Crystal	Space group	Case	Method	Volumetric mass density [g/cm^3]	Mean nearest-neighbour (NN) spacing [angstrom]	Minimum first-shell distance around Ta [angstrom]	Longest Ta–neighbour distance in the first coordination sphere [angstrom]	Strain perpendicular to the (110) plane [%]
Sr$_{2}$GaTaO$_{6}$	Fm-3m	under biaxial strain of +2% in the (110) plane	GGA-PBEsol	6.885	2.135	1.981	1.996	-1.367